Calculated properties

Q: What does HSE give for BaGeTeO6 (P-6c2)?
A: The net magnetic moment μ is 0.0 Bohr magnetons per atom.

Q: What does optB86b-vdW give for Ge2Se3 (P-31m)?
A: The net magnetic moment μ is 0.0 Bohr magnetons per atom.

Q: What does r²SCAN+rVV10 give for ordered K1.5Na0.5Se (P21/m)?
A: The net magnetic moment μ is 0.0 Bohr magnetons per atom.

Q: What does HSE give for V2TeO6 (P42/mnm)?
A: The net magnetic moment μ is 0.0 Bohr magnetons per atom.